Crystal & Case & Functional & Result \\
\hline
aqueous [VOF3(H2O)]⁻ & distorted trigonal bipyramidal, doublet & B3LYP-D4/C-PCM with no outer waters & shortest bond distance d(V–F) 1.872 angstrom; maximum V–F bond length 1.881 angstrom; vanadium–oxo bond distance 1.604 angstrom; V–O$_w$ bond distance 2.119 angstrom \\
[VF$_5$(OH)]− in water & octahedral, singlet & B3LYP-D4/C-PCM with no outer waters & shortest bond distance d(V–F) 1.786 angstrom; maximum V–F bond length 1.830 angstrom; bond distance between vanadium and the hydroxyl oxygen 1.768 angstrom \\